Si (elemental silicon), substitutional Au impurity, defect charge 0, electron spin 1/2, point symmetry ~C1 by HSE06 (remark: not the lowest state that a search found; the ground state is unsure) -> net spin magnetization summed over all Au sites 0.17 electrons, net spin magnetization summed over all Si sites 0.83 electrons
α-quartz silicon(IV) oxide [No. 154], Au dopant on a Si site, defect charge 0, electron spin 1/2, point symmetry ~C1 by r²SCAN on HSE06 geometries -> net spin magnetization summed over all Au sites 0.28 electrons, net spin magnetization summed over all O sites 0.73 electrons, net spin magnetization summed over all Si sites -0.01 electrons